According to WC, yttrium scandium indium nitride (YSc3In2N6) in Pmmm, no. 47 (remark: doubtful: it includes the strain energy of another functional's geometry) has a mixing enthalpy with respect to Pmmm Sc2InN3 and Pmmm Y2InN3 of 31.97 meV atom⁻¹.